At the DFT (PBEsol) level, Nb_{Ir}^{0} in Ta2NbIr [P42/mmc] (32-atom cell) shows a DOS within ~0.4 eV of E_F of 0.666 states/eV per atom.
According to DFT (r2SCAN), Va_{Si}^{0} in V2CSi [P63/mmc] (32-atom cell) has a DOS within ~0.4 eV of E_F of 0.562 states/eV per atom.
At the PBEsol+SOC level, P substituting for O in PuO2 [Fm-3m] (12.5% P) (remark: doubtful) shows a DOS within ~0.4 eV of E_F of 1.155 states/eV per atom.
At the r2SCAN-L level, Ag_{Pd} (site 2 of 2) in YPd4P2 [C2/m] (1 in 16) shows a DOS within ~0.4 eV of E_F of 0.396 states/eV per atom.
According to DFT (r2SCAN), Bi_{Sb} (next to 3 Pt and 1 Sb) in IrPt3Sb8 [R-3] (12.5% Bi) (remark: doubtful) has a DOS within ~0.4 eV of E_F of 0.394 states/eV per atom.
According to hybrid DFT (HSE06), Ba2YMoO6 [Fm-3m] has a DOS within ~0.4 eV of E_F of 0.318 states/eV per atom.
According to optB88-vdW+SOC, TiAu2 [I4/mmm] has a DOS within ~0.4 eV of E_F of 0.720 states/eV per atom, a maximum local spin moment of 0.278 μB and a max. abs. orbital moment on a single atom of 0.051 μB.
At the DFT (PBEsol) level, SrSb2 [P21/m] shows a DOS within ~0.4 eV of E_F of 0.276 states/eV per atom.